Computed values

With optB88-vdW//r²SCAN+rVV10, we obtain for the reaction O-H* + Ru(tmm)(CO)3 → O-Ru(CO)3(tmm·H)* (Ru(tmm)(CO)3 = tricarbonyl(trimethylenemethane)ruthenium) at a full inhibitor layer of 3-hexyne (bound by hexyne + H* → C6H11*; 3.1 per nm²), less one molecule per cell, on TiN(111) ending in a complete oxygen layer at the would-be nitrogen sites, with every third O atom bonded to H (slab cell with a surface area of 1.62 nm²) (remark: not checked against measurements; from a constrained structure, not a true saddle) an energy of the transition state with respect to the separated reactants of 2.52 eV, an activation energy Ea referenced to the adsorbed state of 3.17 eV and a TS energy on the inhibited surface relative to that on the uninhibited surface, each at its best site of 1.88 eV.
Calculations on a full inhibitor layer of (dimethylamino)trimethylsilane (bound by SiMe3(NMe2) + H* → SiC3H9* + C2H7N) on hydroxylated monoclinic HfO2(-111), with 2.3 terminal OH and 2.3 bridging OH per nm² (1.31 nm² cell, 3.1 molecules per nm²) with r²SCAN+rVV10 yield a maximum opening diameter after the weakest-bound molecule is lost of 3.2 Å, a projected vdW area of the molecules per unit surface area, overlaps counted once of 0.91, a D_max of the openings in the layer of 1.7 Å and a ⟨z_top⟩ of the adsorbed molecules relative to the surface of 3.8 Å.
With r²SCAN+rVV10, we obtain for the reaction O-[C3H9Si]* + NiCp2 → O-Ni(C5H5)* + [C3H9Si]C5H5 (NiCp2 = bis(cyclopentadienyl)nickel) at a full inhibitor layer of (dimethylamino)trimethylsilane (bound by SiMe3(NMe2) + H* → SiC3H9* + C2H7N; 2.8 per nm²), less one molecule per cell, on amorphous SiO2 film surface with an areal OH density of 4.1/nm² (slab cell with a surface area of 1.45 nm²) (remark: an unconfirmed saddle; one patch of a glass that a learned potential made; the slab has a lower form) a transition-state Bader charge of the reacting O atom of -1.63 e, a transition-state Bader charge of the reacting Si atom of 2.93 e, a transition-state Bader charge of the reacting Ni atom of 0.89 e and a transition-state Bader charge of the reacting C atom of -0.47 e.